a free-standing (100) film of 2 cation layers cut from polar orthorhombic (Pca21) HfO2, polar axis c, with 2 H2O taken up on each face per 25 Å² cell / r²SCAN+rVV10 (remark: not checked against measurements; sensitive to the arrangement of H) / magnitude of the vacuum-level offset between the two faces 0.00 eV
free-standing (001) slab of tetragonal (P42/nmc) Hf0.5Zr0.5O2 with 6 cation layers, cations ordered in alternating Hf and Zr planes, 1 HCl added to each face of the 26 Å² surface cell, Miller indices for a 3.6 × 3.6 × 5.2 Å cell / r²SCAN+rVV10 (remark: not checked against measurements; the film left that phase as it relaxed, and what it became depends on the search; sensitive to the arrangement of H) / magnitude of the vacuum-level offset between the two faces 0.00 eV
a free-standing (111) film of 5 cation layers cut from non-polar orthorhombic (Pbcn) ZrO2, indexed on a 5.0 × 5.6 × 5.2 Å cell, with 2 H2O taken up on each face per 48 Å² cell / r²SCAN+rVV10 (remark: not checked against measurements; the Pbcn crystal isn't quite a minimum; it may have no barrier to the lower form; sensitive to the arrangement of H; only metastable) / magnitude of the vacuum-level offset between the two faces 0.00 eV / ionisation energy change ΔIE from the bare film (bulk band-edge reference, two-face average) 0.08 eV